Simulation summary

1. PtO2 in P6_3mc, #186, -3% [1-100] uniaxial strain: PBE+D3(BJ) mean transverse normal strain 1.010 %
2. chalcopyrite SnBeAs2, +0.5% [110] uniaxial strain: PBEsol mean transverse normal strain -0.109 %
3. CdZrO3 in R3c, +1.5% uniaxial strain along [1-100]: PBEsol mean transverse normal strain -0.561 %
4. ordered Ga0.75Al0.25N in P3m1, #156, +2% [0001] uniaxial strain: PBE mean transverse normal strain -0.334 %
5. Ni2LaGe2 in I4/mmm, #139, -0.5% [001] uniaxial strain: PBEsol mean transverse normal strain 0.162 %
6. CsK2ScV2O8 in P-3m1, -1% uniaxial strain along [11-20]: PBE mean transverse normal strain 0.276 %
7. BaS in P6_3/mmc, #194, +0.8% [1-100] uniaxial strain: PBEsol mean transverse normal strain -0.229 %
8. Rh5B4 in P6_3/mmc, #194, +1% [11-20] uniaxial strain: PBEsol mean transverse normal strain -0.405 %
9. ordered In0.5Ga0.5N in P3m1, #156, +3% [11-20] uniaxial strain: PBE mean transverse normal strain -0.803 %
10. GaCu2Sr in R-3m, #166, -1% [0001] uniaxial strain: r2SCAN mean transverse normal strain 0.066 %
11. Co4HfZrSi4 in P4/mmm, +1.2% uniaxial strain along [110]: r2SCAN mean transverse normal strain -0.267 %
12. ZrTi2CN2 in P3m1, #156, -1% [1-100] uniaxial strain: r2SCAN mean transverse normal strain 0.225 %
13. WTaS2Se2 in P3m1, #156, -1.2% [1-100] uniaxial strain: PBE+D3(BJ) mean transverse normal strain 0.233 %
14. HfZr5CN5 in P3m1, #156, -1.5% [1-100] uniaxial strain: PBEsol mean transverse normal strain 0.421 %
15. ordered Ge0.625Si0.375 in P3m1, #156, +0.5% [11-20] uniaxial strain: PBE mean transverse normal strain -0.090 %
16. Ba3AsPO8 in R3m, #160, +1.5% [0001] uniaxial strain: r2SCAN mean transverse normal strain -0.405 %